Computed values

At the r2SCAN level, YZrF$_{7}$ in No. 4 shows a highest polar longitudinal frequency of 638 cm-1.